First-principles data

| Formula | Space group | Case | Method | Solution energy of Ag [eV] | Dissolution energy of silver at saturation [eV] | Ag solute misfit volume ΔV [Å³] |
|---|---|---|---|---|---|---|
| inverse Heusler Fe<sub>2</sub>CoGa | - | isolated Ag solute atom | r²SCAN | 0.63 | 0.63 | 7.5 |
| Ti4AlC3 | P63/mmc | dilute Ag solute | r²SCAN | 0.95 | 0.95 | 1.8 |
| HfTa5Mo6 | Immm | dilute Ag solute | r²SCAN | 0.50 | 0.81 | 2.1 |
| Hf<sub>5</sub>N<sub>2</sub> (hafnium nitride) | #15 | isolated Ag solute atom | r²SCAN | 2.14 | 2.24 | -2.0 |
| Fe-Ir compound Fe<sub>2</sub>Ir<sub>3</sub> | #166 | isolated Ag solute atom | r²SCAN | 0.95 | 0.95 | 4.4 |